Crystal; Space group; Theory; Energy of mixing from MgSeO4 and CdSeO4 in the Cmcm structure [meV/atom]; Hole mass (harmonic mean over directions) [m_e]
CdMgSe₂O₈; C2/m, No. 12; DFT-PBE; -3.775; 1.868